## In$_2$Ga$_3$N$_3$As$_2$ (Cm)
PET-OMAD-S (machine-learned potential) results
bulk modulus: 103 GPa

## KPbBr$_3$ (Cmcm)
r²SCAN+D3(BJ) results
enthalpy of formation: -1.64 eV per atom